Simulation summary

Compound & Symmetry & System & Theory & ⁶⁹Ga nuclear quadrupole coupling eQV_zz/h [MHz] & net spin within the atom's Voronoi cell [electrons] \\
\hline
wurtzite GaN & P63mc & Fe on Ga's site next to a vacancy of Ga, charge -3, spin 5/2, about C1 symmetry, nucleus: Ga with 4 N at 1.93 to 1.96 Å, 3.18 Å from the atom with the most spin & DD-PBE0 on HSE06 geometries & -7.93 & 0.009 \\